Calculated properties

Calculations on BiPdSe (space group P213) with r2SCAN meta-GGA yield a λ at the reflectance dip of 490 nm and a R_min at the reflectivity dip of 47 %.

With r2SCAN+rVV10, we obtain for SnInCa4P2 (space group Amm2) a Sn 5p-band center vs. E_F (occupied states) of -1.58 eV, a per-atom electron population of the occupied P(3p) states of 4.9 and a P 3p-band center vs. E_F (occupied states) of -1.47 eV.

Calculations on AgHoSe2 (space group P212121) with r2SCAN meta-GGA yield a volume of 25 A^3/atom.

Calculations on Y2LaP3 (space group P-3m1) with r2SCAN meta-GGA yield a main component V_zz of the EFG tensor at La of -0.84 ×10²¹ V/m², a La quadrupolar asymmetry parameter η_Q of 0.00, a size of the La NMR quadrupolar coupling C_Q of 4.19 MHz, a highest La NQR frequency of 0.898 MHz, a main component V_zz of the EFG tensor at Y of 0.10 ×10²¹ V/m² and an Y quadrupolar asymmetry parameter η_Q of 0.00.

Calculations on Al8Sc3Y (space group P3m1) with r2SCAN meta-GGA yield a 11 component of the elastic stiffness tensor in Voigt notation of 192 GPa, a 12 component of the elastic stiffness tensor in Voigt notation of 38.5 GPa, a 13 component of the elastic stiffness tensor in Voigt notation of 50.6 GPa, a 33 component of the elastic stiffness tensor in Voigt notation of 162 GPa, a 44 component of the elastic stiffness tensor in Voigt notation of 71.4 GPa and a 14 component of the elastic stiffness tensor in Voigt notation of 1.1 GPa.

With r2SCAN meta-GGA, we obtain for Rh3NiCa2Si4 (space group P-4m2) a size of the Ni NMR quadrupolar coupling C_Q of 2.86 MHz and a highest Ni NQR frequency of 1.43 MHz.

With r2SCAN meta-GGA, we obtain for Ca4Ag3CsF12 (space group Im-3) an electron effective mass for density of states calculations of 0.62 m_0, an effective density of states in the conduction band at 300 K of 1.2e+19 per cm³, a ΔE to next CB of 2.20 eV, a density-of-states mass m_d* for holes of 47 m_0, a valence band effective density of states N_v at 300 K of 8e+21 per cm³ and a VB1–VB2 splitting of 0.00 eV.

Calculations on In2ZnBa4 (space group I4/mmm) with r2SCAN meta-GGA yield a mean Bader atomic volume of barium of 35.6 Å^3, a mean Bader atomic volume of zinc of 46.4 Å^3 and a mean Bader atomic volume of indium of 53.7 Å^3.

Calculations on Ga4InPt3Y2 (space group P-4m2) with r2SCAN meta-GGA yield a CIELAB lightness L* of 76, an a* coordinate in CIELAB color space of 2, a CIELAB b* of 6 and a chroma in the CIE L*a*b* colour space of 7.

Calculations on PtCa3NaO6 (space group R-3c) with r2SCAN meta-GGA yield a 3d-projected local density of states at the Fermi level per eV per calcium atom of 0.032, a 5d-projected local density of states at the Fermi level per eV per platinum atom of 1.11 and a 2p-projected local density of states at the Fermi level per eV per oxygen atom of 0.32.

Calculations on Mn4VNb3 (space group P4/mmm) with r2SCAN meta-GGA yield an ω_p of 3.98 eV, a root-mean-square Fermi velocity of 4.19 ×10⁵ m/s, a product of resistivity and mean free path of 14.2 ×10⁻¹⁶ Ω m², a minimum unscreened plasma frequency of 3.09 eV, a max. plasma freq. of 4.35 eV and a ρλ along the most favorable axis of 12.7 ×10⁻¹⁶ Ω m².

With r2SCAN+rVV10, we obtain for RhTb7I12 (space group R-3) a VB1–VB2 splitting of 0.00 eV.

With r2SCAN meta-GGA, we obtain for AuPd5Ge (space group P4/mmm) an imaginary part of the dielectric constant due to interband transitions at 0.5 eV of 45, an imaginary part of the dielectric constant due to interband transitions at 0.75 eV of 37, an imaginary part of the dielectric constant due to interband transitions at 1 eV of 29, an imaginary part of the dielectric constant due to interband transitions at 1.25 eV of 28, an imaginary part of the dielectric constant due to interband transitions at 1.5 eV of 24 and an imaginary part of the dielectric constant due to interband transitions at 2 eV of 16.

Calculations on NaGaSe2O8 (space group C2/m) with r2SCAN meta-GGA yield a minimum Se–O interatomic distance of 1.60 Å, a minimum Ga–O interatomic distance of 1.93 Å and a minimum Na–O interatomic distance of 2.40 Å.

With r2SCAN meta-GGA, we obtain for IrGaCa2O6 (space group P21/c) a main component V_zz of the EFG tensor at Ca of -2.36 ×10²¹ V/m², a Ca quadrupolar asymmetry parameter η_Q of 0.15, a size of the Ca NMR quadrupolar coupling C_Q of 2.33 MHz, a highest Ca NQR frequency of 0.498 MHz, a main component V_zz of the EFG tensor at Ga of 4.23 ×10²¹ V/m² and a Ga quadrupolar asymmetry parameter η_Q of 0.25.

With r2SCAN meta-GGA, we obtain for Ga2WZr6 (space group P-62m) a volume of 21 A^3/atom.

With r2SCAN meta-GGA, we obtain for PtCoY4 (space group C2/c) a formation energy from the elements of -0.5 eV/atom.

Calculations on Ni9Cr2V (space group P4/mmm) with r2SCAN meta-GGA yield a 3d-projected local density of states at the Fermi level per eV per vanadium atom of 0.53, a 3d-projected local density of states at the Fermi level per eV per chromium atom of 1.08 and a 3d-projected local density of states at the Fermi level per eV per nickel atom of 0.48.

Calculations on SnMnCu2Te3S (space group Cm) with r2SCAN+rVV10 yield a Bader partial charge averaged over Cu sites of 0.31 e, a Bader partial charge averaged over Mn sites of 1.00 e, a Bader partial charge averaged over Sn sites of 0.93 e, a Bader partial charge averaged over Te sites of -0.53 e and a Bader partial charge averaged over S sites of -0.95 e.

Calculations on Zn2Au2Sr3Sb4 (space group P-3m1) with r2SCAN+rVV10 yield a CIELAB lightness L* of 76, an a* coordinate in CIELAB color space of -3, a CIELAB b* of 4 and a chroma in the CIE L*a*b* colour space of 5.

With r2SCAN+rVV10, we obtain for YTe2Se (space group Cmcm) a hyperbolic spectral bandwidth Δ(ħω) of 2.06 eV and an interband ε_2 averaged over 800–2500 nm of 10.

With HSE06 hybrid DFT, we obtain for GaBaIO6 (space group P312) a calculated energy gap of 4.5 eV.

With r2SCAN meta-GGA, we obtain for Al4La (space group I4/mmm) a real part of the dielectric function at 633 nm of -3.1 and an ε″(633 nm) of 26.

With r2SCAN shifted to the HSE06 gap, we obtain for RhF3 (space group Pnma) a refractive index n_a at 589 nm of 2.21, an index of refraction along b at a wavelength of 589 nm of 2.18 and a n_c(589 nm) of 2.16.